Simulation summary

compound & case & functional & remark & ferroelectric switching barrier [meV per formula unit] \\
\hline
B4 Al$_{0.67}$Sc$_{0.33}$N with 4.17% As occupancy of the anion site & stress-free, single Al$_{32}$Sc$_{16}$N$_{46}$As$_2$ special quasirandom structure, collective polarization reversal through the hexagonal-BN-like intermediate & HSE06 on r²SCAN+rVV10 geometries & not checked against measurements & 152.9 \\